Computed values

TASK predicts that V_O with added S near the a-HfO$_{2}$/a-InGa$_{3}$Zn$_{2}$O$_{8}$ interface (within non-crystalline HfO$_{2}$, 0.2 Å from interface no. 1) (remark: one site in one model; the passivant doesn't stay bonded at the defect; the defect moves or rebonds away from this site; includes a wider rearrangement of the stack; an unsure charge correction; the same calculation in HSE06 missed its lab check) has a transition level above valence band of amorphous InGa3Zn2O8 (+6/+4) of 1.57 eV.

TASK gives N replacing O near the interface of an amorphous Al$_{2}$O$_{3}$ layer on amorphous InGa$_{3}$Zn$_{2}$O$_{8}$ (distance to interface 1 = 1.8 Å, in a-Al$_{2}$O$_{3}$, nearest neighbors 2 × Al, 1 × Ga) (remark: one site in one model; a metastable level in HSE06; the glass itself may hold the carrier; includes a wider rearrangement of the stack; the same calculation in HSE06 missed its lab check) a transition level above valence band of amorphous InGa3Zn2O8 (+2/0) of 0.58 eV.